baddeleyite-type hafnium(IV) oxide, complex of a Sn atom occupying a Hf lattice site and a Sn atom occupying a Hf lattice site, charge +1, spin 1/2, about C1 symmetry, nucleus: Hf with 7 O at 2.03 to 2.21 Å, 2.18 Å from the atom with the most spin by DFT-HSE06 (remark: the isotropic part lacks core polarization) → smallest-magnitude principal value of the ¹⁷⁷Hf hyperfine tensor -15.2 MHz, ¹⁷⁷Hf principal hyperfine coupling constant (middle by magnitude) -16.2 MHz, largest-magnitude principal value of the ¹⁷⁷Hf hyperfine tensor -17.7 MHz